[r2SCAN-D4/SMD//B3LYP-D4 with 12 explicit outer waters] aqueous-phase conversion of [Fe(H2O)6]³⁺ to [Fe(C6H19N4)(OH)(H2O)2]³⁺ by uptake of neutral C6H18N4 and loss of 3 H2O, ligand, in any protonation state: triethylenetetramine (remark: the same calculation in ωB97M-V/SMD missed its lab check; the method's mean absolute error on like measurements is 2.9 log units): log10 of the binding constant at 25 °C = 20.5
[PBE0-D3(BJ)//ωB97X-D3(BJ)] reactant complex of the protolysis reaction WO2Cl2 + (CH3)2NNH2 → WO2(CH3N(CH3)NH)Cl + HCl in the gas phase, multiplicity: singlet (remark: not checked against measurements): enthalpy at 298 K relative to the separated reactants = -96.7 kJ/mol
[RPBE on r2SCAN geometries] orthorhombic zirconium disilicide (ZrSi2) [Cmcm], Bi incorporated on the Zr sublattice, element-rich limits at μ_i = μ_i(pure element) or where a vacancy formation energy reaches zero, other compounds neglected (remark: not checked against measurements): solution energy (Zr-rich, Bi from bulk Bi) = 5.22 eV, solution energy (Si-rich, Bi from bulk Bi) = 3.56 eV
[r2SCAN+rVV10] free-standing ZrO2 slab (parent phase: polar orthorhombic Pca21, orientation: (001), cation layers: 6), polar along c, 1×2 in-plane supercell, 2 ion pairs adsorbed (OH⁻ on the positive side, H⁺ on the negative side), 2 substitutional samarium on zirconium sites and 1 oxygen vacancy per 53 Å² supercell, dopants in the cation plane nearest the negative polar surface (remark: not checked against measurements): solution energy (taking up bixbyite Sm2O3 and giving off monoclinic ZrO2) = -0.502 eV per Sm
[rev-vdW-DF2] elementary step SiH2Cl2* → SiH2Cl* + Cl* on CoSi2(111) (Si termination) with CO pre-adsorbed at 3.6 per nm², 1.12 nm² of surface per periodic cell: Si-Cl distance in the transition state (breaking bond) = 2.25 Å, magnitude of the transition state's imaginary frequency (rigid slab) = 159 cm-1, net Bader charge on the adsorbate in the transition state = -0.20 e, zero-point correction to the forward barrier = -0.04 eV
[HSE06] HfZrO4 [Pc], Sb on Hf's site, net spin 1 μB at charge 0 and 0 μB at charge -1 (remark: one charge is never the lowest (negative U); such energies were too low in their lab check): vertical emission energy if radiative (electron capture at charge 0) = 1.53 eV, vertical photoionization energy (electron release from charge -1) = 3.85 eV
[LAK on r2SCAN geometries] In-Ga-Zn oxide (amorphous, 1:3:6 metal atomic ratio), Zn atom (bonded to 4 O; 2.34 Å from the defect) at interstitial H (charge +1; as a hydroxyl; nearest metals Zn at 2.3 Å, Zn at 2.4 Å, Zn at 2.5 Å, Zn at 2.6 Å and In at 2.8 Å) (remark: such values missed their lab check; a learned potential made the glass; includes a lasting rearrangement of the glass): quadrupole coupling C_Q of ⁶⁷Zn = 18.8 MHz
[rev-vdW-DF2] Si(111):H (1 H per topmost Si), ordered monolayer of the alkene C9H10 (Si-H* + R-CH=CH2 → Si-CH2CH2R*, R = benzyl), 2-molecule cell, 3.13 molecules/nm² (remark: this kind of calculation missed its lab check): monolayer thickness (from the uncoated surface's top atom to the molecules', not counting H) = 6.5 Å
[PBEsol ΔSCF on r2SCAN geometries] monoclinic hafnium dioxide, Sn incorporated on the Hf sublattice next to an interstitial Cu atom, charge +3, atom: O with 1 Cu at 1.83 Å, 2 Hf at 2.18 to 2.20 Å and 1 Sn at 2.29 Å, 1.8 Å from the defect (remark: such values missed their lab check; less sure, as charge may have moved towards the hole): core-level O 1s binding-energy shift (relative to the same site in the perfect crystal) = 1.32 eV, core-level O 1s binding-energy shift (relative to the mean over O's sites in the perfect crystal) = 1.08 eV
[RPBE ΔSCF on r2SCAN+rVV10 geometries] bare Al(111) slab, N atom (bonded to 2 C and Hf; one of 2 alike) of intact adsorbed Hf(NEtMe)4, adsorbed at an areal density of 0.69/nm² (remark: not checked against measurements; the hole is probably overscreened in this small cell): core-level N 1s binding-energy shift (relative to N bonded to 2 C and Hf in gaseous Hf(NEtMe)4, after adding the adsorbate-free surface's work function) = -0.14 eV
[TASK] Sn_Ga defect near the interface between amorphous Al2O3 and the amorphous InGaZnO4 beneath it, d = 0.4 Å from interface 2 into a-InGaZnO4, local coordination 5 × O (remark: one site in one model; shallow levels aren't counted): stable charge across the gap of amorphous InGaZnO4 = 1 e
[HSE06] diamond-cubic germanium, C substitutional next to a S substitutional, at the measured lattice, charge +1, C3v symmetry, local vibrational mode: the 2nd highest of 2: harmonic wavenumber (64-site cell, one k-point) = 332 cm-1
[CCSD(T)//ωB97X-D3(BJ)] the gas-phase dissociative ionization e⁻ + Ta(NtBu)Br → Ta(NtBu)⁺ + Br + 2 e⁻ (remark: not checked against measurements; a ground state's spin is unsure): thermochemical threshold energy at 0 K = 10.73 eV
[rev-vdW-DF2] CH2CHCCCHCHC on Ir(100) (remark: this method missed its lab check): formation energy (against CH4(g) and H2(g)) = 5.42 eV
[r2SCAN on r2SCAN+rVV10 geometries] clean (10-10) surface of GaN, surface Ga atom (bonded to 4 N, and to Al of the adsorbate; 1.1 Å below the adsorbate-free surface's top heavy atom) beside reacted AlEt3 (split into C2H5Al (on Ga and N) and 2 × C2H5 (on Ga)), adsorbed at an areal density of 1.01/nm² (remark: other products may be lower): Bader charge of Ga (ground state) = 1.55 e, Bader charge of Ga (with the core hole, counting its charge) = 1.87 e
[HSE06-D3(BJ)//r2SCAN+rVV10] 4H-SiC(0001) with a single hydrogen atom chemisorbed on each first-layer Si atom, etch step (*C)3Si• + HF(g) → (*C)3SiF + H(g) (the dangling bond taking F from HF), computational cell spanning 0.98 nm² in the surface plane (remark: on the hexagonally stacked one of this polytype's two terraces): calculated gap of the thin slab with its surface states (before the step) = 2.22 eV, highest occupied level of the slab (before the step, relative to vacuum) = -5.64 eV, lowest unoccupied level of the slab (before the step, relative to vacuum) = -3.42 eV, calculated gap of the thin slab with its surface states (at the transition state) = 2.65 eV, calculated gap of the thin slab with its surface states (after the step, with any gaseous product gone) = 3.43 eV, highest occupied level of the slab (after the step, with any gaseous product gone, relative to vacuum) = -6.71 eV
[PBEsol on HSE06 geometries] wurtzite aluminum nitride, Sc incorporated on the Al sublattice next to a N vacancy, charge +2, spin 1/2, about Cs symmetry, nucleus: Al with 4 N at 1.88 to 1.93 Å, 5.36 Å from the atom with the most spin, mean of 2 alike: quadrupole coupling eQVzz/h of ²⁷Al = 3.62 MHz, net spin on the atom (in its Voronoi cell) = 0.005 electrons
[transition-state theory with Eckart tunneling on PBE0-D3(BJ)//ωB97X-D3(BJ)] gas-phase abstraction Ru(chd)(CO)3 + O → Ru(cyclo[CH2CHCHCHCHCH])(CO)3 + OH, chd: 1,3-cyclohexadiene (remark: not checked against measurements; in ωB97M-V at 300 °C it's limited by collisions, so only an upper bound; a far lower saddle may exist; overstated, as the saddle lies below the reactants; the pair may be trapped as a complex; a second search found a slower path, over a saddle): log10 of the rate constant in cm³ molecule⁻¹ s⁻¹ (100 °C, high-pressure limit) = -9.2, log10 of the rate constant in cm³ molecule⁻¹ s⁻¹ (200 °C, high-pressure limit) = -9.2, log10 of the rate constant in cm³ molecule⁻¹ s⁻¹ (300 °C, high-pressure limit) = -9.2, log10 of the rate constant in cm³ molecule⁻¹ s⁻¹ (400 °C, high-pressure limit) = -9.1
[HSE06 ΔSCF on r2SCAN geometries] c-boron nitride, Be incorporated on the B sublattice next to Si incorporated on the B sublattice, charge 0, atom: Be with 4 N at 1.62 to 1.66 Å, part of the defect (remark: such values missed their lab check, which had only other elements): core-level Be 1s binding-energy shift (relative to Be on B's site at charge -1) = 0.89 eV
[HSE06 on r2SCAN geometries] MgZnO2 (Pmc21) with Si on 12.5% of the Mg sites (2.6×10²¹ cm⁻³), ordered alloy, periodic array of neutral dopants, at the undoped r2SCAN lattice, no spin-orbit coupling (remark: not checked against measurements): Fermi level above the conduction band edge (undoped host with as many electrons in rigid bands) = 2.234 eV, density of states at the Fermi level (undoped host with as many electrons in rigid bands) = 5e+21 per eV per cm³
[RPBE//r2SCAN+rVV10] restructured fluorinated hexagonal La2O3(0001) bearing F, with 2.5 O per nm² each replaced by 2 F, simulation cell with a 1.20 nm² cross-section parallel to the surface (remark: a rebuilt layer, which a real surface needn't reach): shift of the vacuum level from the unmodified surface (against the potential deep in the slab) = 0.17 eV
[ωB97M-V/SMD//B3LYP-D4] hydrolysis of the Si-Si bond in Si(OH)3-SiH2F (a cluster model of silicon) in aqueous solution, extra explicit H2O: 3, medium: pure water, mechanism: associative (remark: this method missed its lab check): Gibbs energy barrier at 25 °C (largest rise from the reactants or any minimum reached first) = 97.0 kJ/mol, log10 of the Eyring rate per bond in s⁻¹ (25 °C, in pure water) = -4.2
[r2SCAN+rVV10] γ-InSe (R3m) with 6.25 at.% of the In sublattice occupied by Si (1.1×10^21 cm^-3), bulk layered crystal, periodic array of neutral dopants, site beside 3 Se and 1 In (in its layer's upper half, along z), at the undoped r2SCAN+rVV10 lattice, site symmetry 3m (remark: not checked against measurements; another form is close in energy, and other methods may prefer it): mean nearest-neighbor distance of Si = 2.446 Å, shortest nearest-neighbor distance of Si = 2.368 Å, longest nearest-neighbor distance of Si = 2.682 Å, displacement of Si from the lattice site = 0.13 Å, mean nearest-neighbor distance of the replaced atom in the undoped host = 2.680 Å
[r²SCAN] cubic gallium(III) arsenide (GaAs) [F-43m], interstitial O at the As core of the Lomer edge dislocation, Burgers vector 1/2⟨110⟩, line along ⟨110⟩, glide plane (001), core structure: 5/7 ring, one defect per 16.0 Å of line (remark: the crystal between the cell's cores is strongly sheared): distance from O to its nearest atom (in the bulk, charge 0) = 1.75 Å, Löwdin charge of O (in the bulk, charge 0) = -0.73 e, relaxation volume (in the bulk, charge 0) = 13.2 Å³
[PBEsol] Sn diffusion along the Σ3 (111)[1-10] symmetric tilt grain boundary in fcc Rh (remark: the same calculation in r2SCAN missed its lab check): segregation energy from its most stable site in bulk Rh (negative if bound) = -0.03 eV
[LAK with a full core hole on r2SCAN geometries] In-Ga-Zn oxide (amorphous, 5:1:3 metal atomic ratio), O atom (neighbours Zn at 1.92 Å (which has 4 O), In at 2.06 Å (5 O), In at 2.18 Å (5 O), In at 2.59 Å (4 O); 3.6 Å from the defect) at an O vacancy (charge 0; the missing O was bonded to 2 In, 1 Ga and 1 Zn; nearest metals In at 1.7 Å, In at 1.9 Å, Zn at 2.6 Å, Ga at 3.2 Å and Ga at 3.3 Å), spectral broadening 1 eV, measured ZnO peak used as the energy calibration standard (remark: such values missed their lab check; a learned potential made the glass): onset of the O K-edge absorption (where the cross-section reaches 0.25 Mb) = 530.83 eV, centroid of the O K-edge absorption (over 528 to 548 eV) = 538.47 eV, peak energy of the O K-edge absorption (1st of 4 peaks) = 534.0 eV, peak energy of the O K-edge absorption (2nd of 4 peaks) = 537.7 eV, peak energy of the O K-edge absorption (3rd of 4 peaks) = 540.6 eV, peak energy of the O K-edge absorption (4th of 4 peaks) = 545.3 eV
[r2SCAN+rVV10//rev-vdW-DF2] surface reaction HCHO_ads → CH2_ads + O_ads on HfN(100), Hf/N termination (remark: the same calculation in rev-vdW-DF2 missed its lab check): activation barrier from the adsorbed reactant = 1.04 eV, energy of the transition state relative to the gas-phase reactant = -1.84 eV
[HSE06 on r2SCAN geometries] a-InZnO (In:Zn = 1:5), Zn atom (bonded to 4 O; 2.40 Å from the defect) at interstitial H (charge -1; as a hydroxyl; nearest metals Zn at 2.4 Å, Zn at 2.4 Å, Zn at 2.5 Å, Zn at 2.6 Å and Zn at 2.6 Å) (remark: such values missed their lab check; a learned potential made the glass; it may ionize in a larger cell; metals trap two of the electrons, and in HSE06 such forms are almost never as stable as charge +1; includes a lasting rearrangement of the glass): quadrupole coupling C_Q of ⁶⁷Zn = 13.6 MHz
[r²SCAN] amorphous In-Ga-Zn oxide (In:Ga:Zn = 4:1:1), In atom (bonded to 5 O; 2.98 Å from the defect) at interstitial H (charge -1; as a hydroxyl; nearest metals In at 2.6 Å, In at 2.7 Å, In at 2.7 Å, In at 3.0 Å and In at 3.1 Å) (remark: not checked against measurements; a learned potential made the glass; it may ionize in a larger cell; metals trap two of the electrons, and in HSE06 such forms are almost never as stable as charge +1; without the cell's charged background, about 0.2 eV higher per unit of positive charge; with the core hole its sign may differ): initial-state In 1s binding-energy shift (relative to its element's mean in the defect-free film) = -0.22 eV, initial-state In 1s binding-energy shift (relative to the same atom without the defect) = 0.08 eV
[RPBE//rev-vdW-DF2] reaction Ti(N(CH3)2)2Cl2* → Ti(N(CH3)2)2Cl* + Cl* on Si-terminated C54-TiSi2(111) precovered with 3.7 N(CH3)2 per nm², 1.36 nm² of surface per periodic cell (remark: the saddle has no imaginary mode on a rigid slab; the surface itself rearranges; the layer rearranges into a higher form than its reference, and a lower one may exist; it binds differently on the clean surface): energy of the transition state less that on the clean surface, both relative to the gas = 3.13 eV
[r2SCAN+rVV10] an O vacancy near the interface of amorphous SiO2 on monolayer MoS2, 5.1 Å into the amorphous SiO2 from interface 1, at a site bonded to 2 Si (remark: one site in one model; shallow levels aren't counted): stable charge across the gap of monolayer MoS2 = 0.00 e
[r2SCAN with HSE06 band edges] cubic MgZn7Se8 [F-43m], Ni incorporated on the Zn sublattice, ordered alloy, Wyckoff 24g, coordinated by 4 Se at an average distance of 2.46 Å, most favourable growth limit, chemical potentials relative to the elemental phases of -0.33 eV (Ni) and -1.31 eV (Zn) (remark: not checked against measurements): formation energy with Fermi level at valence band top (charge +1) = 0.19 eV, formation energy with Fermi level at valence band top (charge 0) = 0.52 eV, formation energy with Fermi level at valence band top (charge -1) = 2.43 eV, formation energy with Fermi level at valence band top (charge -2) = 5.71 eV, formation energy with Fermi level in mid gap = 0.52 eV